First-principles data

SevenNet-0+D3(BJ) (machine-learned potential) gives a sheet of In3Se2S (Cm) (1 layer) an energy of formation of -0.47 eV per atom.
r2SCAN+rVV10 predicts that monoclinic YCBr (#12) (remark: doubtful: it includes the strain energy of another functional's geometry) has an energy of formation of -1.44 eV per atom.
BLYP gives trigonal ordered Mg0.5Zn0.5O (#156) (remark: doubtful: it includes the strain energy of another functional's geometry) an energy of formation of -2.26 eV per atom.
MACE-MPA-0 (machine-learned potential) predicts that a sheet of Sn2GeTe4Se2 has an energy of formation of -0.13 eV per atom.
PET-OMAD-S (machine-learned potential) gives a two-dimensional (2D) nanosheet of 1T'-MoTe2 (1 layer) (remark: doubtful: it includes the strain energy of another functional's geometry) an energy of formation of -0.21 eV per atom.
MACE-MPA-0+D3(BJ) (machine-learned potential) predicts that rhombohedral BiSbSTe2 (#160) has an energy of formation of -0.23 eV per atom.
PBE+rVV10L predicts that trigonal B6N3Sb2P (#157) (remark: doubtful: it includes the strain energy of another functional's geometry) has an energy of formation of 0.46 eV per atom.
PBE predicts that Ga2Al2NP3 (Pm) has an energy of formation of -0.41 eV per atom.
PBE+D3 gives monoclinic LiBi8InTe14 (#10) (remark: doubtful: it includes the strain energy of another functional's geometry) an energy of formation of -0.29 eV per atom.
LDA gives a two-dimensional (2D) nanosheet of tetragonal ordered FeS0.5Se0.5 (#99) (1 layer) (remark: doubtful: it includes the strain energy of another functional's geometry) an energy of formation of -0.51 eV per atom.
SevenNet-l3i5 (machine-learned potential) predicts that orthorhombic BaSn (#63) has an energy of formation of -0.73 eV per atom.
r2SCAN+D3(BJ) predicts that monoclinic AlIn2Ga3P6 (#8) (remark: doubtful: it includes the strain energy of another functional's geometry) has an energy of formation of -0.31 eV per atom.
PET-OMat-S (machine-learned potential) predicts that orthorhombic In3Ga2P2As3 (#44) has an energy of formation of -0.26 eV per atom.
PBE gives orthorhombic PtNiSn2 (#58) an energy of formation of -0.42 eV per atom.
PET-OMat-S (machine-learned potential) predicts that SrCaGe (Pnma) has an energy of formation of -0.61 eV per atom.
PBE gives cubic SnSe2 (#227) (remark: doubtful: it includes the strain energy of another functional's geometry) an energy of formation of -0.28 eV per atom. Experiment gives SnSe2 (P-3m1) a formation enthalpy of -121.34 kJ/mol, or -0.41919 eV/atom.
PET-OMat-S (machine-learned potential) gives trigonal Sc3In3Ga2BAl3N12 (#143) an energy of formation of -0.81 eV per atom.
PET-OMat-S (machine-learned potential) predicts that trigonal InGa5N6 (#157) has an energy of formation of -0.41 eV per atom.
PET-OMat-S (machine-learned potential) gives monoclinic Pd3Ir2PtGe3 (#6) an energy of formation of -0.34 eV per atom.
PBE predicts that orthorhombic TiMo2 (#69) has an energy of formation of -0.07 eV per atom.
PET-OMat-S (machine-learned potential) predicts that hexagonal MgMn6Al2GaAs3 (#187) has an energy of formation of -0.19 eV per atom.
PBEsol predicts that cubic CuAg3I4 (#215) has an energy of formation of -0.33 eV per atom.
PBEsol gives monoclinic AlInB10As12 (#8) an energy of formation of 0.11 eV per atom.
r2SCAN gives Zr2Fe (I4/mcm) an energy of formation of 0.03 eV per atom.